Calculated properties

| crystal | symmetry | functional | average distance from the Sb site to its 4 nearest neighbors [Å] |
|---|---|---|---|
| MnSbS3 | C2/m | rev-vdW-DF2 | 2.720 |
| Al3Ga2Sb5 | C2 | PBEsol | 2.658 |
| Al4Ga4Sb3As5 | Pm | PBEsol | 2.611 |
| AlGa2SbAs2 | Pm | r²SCAN | 2.612 |
| AlGaInSb3 | Cm | r²SCAN | 2.725 |
| Al6N5Sb | Cm | r²SCAN | 2.799 |
| GaIn3Sb4 | Cm | PBEsol | 2.781 |
| Ga5InSb6 | Cm | PBEsol | 2.678 |
| B6N5Sb | Cm | r²SCAN | 2.450 |
| GaAlSbAs | Cm | r²SCAN | 2.620 |